- HfZr₂MoAl₃ (P6̄m2): r2SCAN meta-GGA volume per atom 18.1 A^3/atom
- NbHSe₂ (P6₃/mmc): vdW-DF-cx volume per atom 16.6 A^3/atom
- Ni₄BeAs (P2₁/m): DFT (PBE) enthalpy of formation -0.25 eV per atom
- Ti₂TaRu₄Si (P4/mmm): r2SCAN meta-GGA compression modulus 256 GPa
- matlockite-type SrBrF (P4/nmm): r²SCAN+rVV10 enthalpy of formation -3.43 eV per atom
- Rb₄OBr₂ (I4/mmm): DD-r²SCANH with spin-orbit coupling theoretical band gap E_g 3.56 eV
- Na5MgGeSb (P-6m2): HSE06 hybrid DFT theoretical band gap E_g 0.19 eV
- FeWN2 (P63/mmc): r²SCAN+rVV10 magnetic moment 1.00 μB/atom